Calculated properties

Compound, Symmetry, Case, Theory, E_surf [J m-2]
tetragonal V3CoNi2, "P4/mmm, tetragonal", "(110) surface, 3.5 Å thick", r2SCAN, 2.84